DFT results

Formula, System, Functional, Remark, "Mean adsorption energy per F atom (F taken from gaseous HF minus ½ H2, negative if exothermic) [eV]"
layer of atomic F on the ferromagnetic Ni(111) surface, 10.5 F atoms per nm², rev-vdW-DF2, this method missed its lab check on pure metals, -0.12